Calculated properties

Compound, Symmetry, System, Method, Isotropic ¹⁴N hyperfine coupling a [MHz], Axial ¹⁴N hyperfine coupling b (A∥ = a + 2b) [MHz], Quadrupole coupling eQVzz/h of ¹⁴N [MHz], Field-gradient asymmetry η, Net spin on the atom (in its Voronoi cell) [electrons], Net s spin on the atom (in its PAW sphere) [electrons]
wurtzite aluminium nitride, "P6_3mc, #186", "Cr incorporated on the Al sublattice (Cr_Al), charge +2, spin 1/2, about Cs symmetry, nucleus: N with 1 Cr at 1.81 Å and 3 Al at 1.97 to 1.98 Å, 1.81 Å from the atom with the most spin", HSE, -4.54, 2.87, -1.04, 0.72, -0.017, -0.002